Computed values

compound & theory & remark & log10 of the forward rate constant in s⁻¹ (200 °C) & log10 of the forward rate constant in s⁻¹ (300 °C) & log10 of the forward rate constant in s⁻¹ (400 °C) & log10 of the backward rate constant in s⁻¹ (300 °C, per site at unit coverages) \\
\hline
elementary step CH$_3$CCHC(CH$_2$)O* + * → CH$_2$CCHC(CH$_2$)O* + H* on Mo(110) & harmonic transition-state theory on rev-vdW-DF2 & this method missed its lab check on barriers & 8.8 & 9.5 & 10.1 & 7.0 \\